Computed values

Q: What does DFT (LDA) give for the D019 Ni3Sn(0001) surface (10.5 Å thick film) (remark: doubtful)?
A: The density of electronic states g(E) within roughly 0.2 eV on either side of the Fermi level is 0.833 states/eV per atom.